{"formula": "CuMnPdO₄", "sg": "No. 74", "xc": "PBEsol+U", "remark": "without LO-TO splitting", "highest Γ-point phonon frequency [cm⁻¹]": 578}
{"formula": "BaSiO3", "sg": "C2/c", "xc": "DFT-r2SCAN", "remark": "without LO-TO splitting", "highest Γ-point phonon frequency [cm⁻¹]": 1118}